Nb_W^0 (site 1 of 3) in orthorhombic NbW3Se8 (Pmm2, #25) (24-atom cell, from the pure elements) was studied in r2SCAN+D3(BJ), where its formation energy equals -1.0 eV.
Within PBEsol, rhombohedral cadmium metastannate (R32, #155) is found to have a lattice constant a of 5.567 Å and a lattice constant c of 14.39 Å.
Within PBE, a (001) film of MgMnGe (about 13 Å thick) is found to have a largest spin moment on one atom of 2.098 μB.
Within PBEsol, trigonal PbCa2F6(10-10) surface (P-3m1, #164) (10.3 Å film) is found to have an ionization energy of 6.7 eV.
Within PBE, monoclinic GeSiN2O (Cm, #8) is found to have a shortest distance between two atoms of 1.636 Å.
Within PBE, SnAl2GeO6 (R3) is found to have a volume of 11 Å³/atom.
S_Cd^0 in zinc-blende cadmium sulphide (32-atom cell) was studied in HSE06@PBE, where its calculated widest gap near the Fermi level equals 1.940 eV and its calculated gap between filled and empty levels equals 1.940 eV. When undoped CdS (sphalerite, F-43m) is measured, the band gap is 2.42 eV (298 K).
Pb substituting for Li in NaLiTaNbO6 (R3) (1 in 4) was studied in PBEsol (remark: doubtful: it includes the strain energy of another functional's geometry), where its substitution energy equals 3.1 eV.
The (11-20) surface of AlBNSb (R3m) (8.5 Å film) was studied in PBEsol, where its work function equals 4.3 eV.
monoclinic SnGeS2(0 1 0) surface (Cm, #8) (3.9 Å film) was studied in WC (remark: doubtful: it includes the strain energy of another functional's geometry), where its surface energy equals 0.2 J/m2.
V_Ta^0 in trigonal TaNbS3Se (P3m1, #156) (24-atom cell) was studied in PBE+D3(BJ), where its mean outward shift of the defect site's first shell of neighbours equals 0.048 Å and its largest shift of a host atom equals 0.535 Å.
Ag_Ti (site 3 of 3) in trigonal Ti3Ta3Al2C4 (P3m1, #156) (8.33% Ag) was studied in PBEsol, where its density of states within about 0.4 eV of the Fermi level equals 0.364 states/eV per atom.
The (10-10) surface of LiIO3 (P63) (14.0 Å film) was studied in WC, where its calculated smallest direct gap equals 3.264 eV.
H-lanthanum borate(0 1 0) surface (10.3 Å film) was studied in PBE, where its surface energy equals 1.0 J/m2.
F_O (next to 3 Cd and 1 Zn) in rhombohedral CdZnO2 (R3m, #160) (1 in 14) was studied in WC, where its substitution energy equals -1.0 eV.
Mo_V in rhombohedral Ta2VB6 (R-3m, #166) (1 in 4) was studied in PBE, where its density of states within about 0.4 eV of the Fermi level equals 0.408 states/eV per atom.
Ru_In (site 4 of 5) in monoclinic In5N2P3 (Cm, #8) (1 in 15) was studied in PBEsol, where its density of states within about 0.4 eV of the Fermi level equals 0.138 states/eV per atom.
triclinic Si3GeN4O2 (P1, #1) was studied in SevenNet-0+D3(BJ) (machine-learned potential), where its formation energy equals -1.5 eV/atom.
Cd_Li in α-LiSiNO (1 in 8) was studied in HSE06, where its calculated widest gap near the Fermi level equals 3.650 eV, its calculated gap between filled and empty levels equals 0.621 eV and its largest spin moment on one atom equals 0.101 μB.
GaAlAsSb (R3m) was studied in LDA (remark: doubtful: it includes the strain energy of another functional's geometry), where its formation energy equals -0.2 eV/atom.
The (11-20) surface of TaNbC2 (P-6m2) (5.5 Å film) was studied in MACE-MPA-0 (machine-learned potential), where its surface energy equals 2.3 J/m2.
Within PBEsol, V_Ti^0 in tetragonal TiHfCN (P4/mmm, #123) (under -1% of biaxial strain in the (001) plane (on the ordered crystal's own axes), 32-atom cell) is found to have a mean outward shift of the defect site's first shell of neighbours of 0.106 Å and a largest shift of a host atom of 0.158 Å.
Within PBE, CaBe2Ge2-type LaNi2As2(1 0 0) surface (8.5 Å film) is found to have a surface energy of 0.9 J/m2.
Within rigid-ion Morse (force field), SnGe2O6 (C2) is found to have a volume of 18 Å³/atom.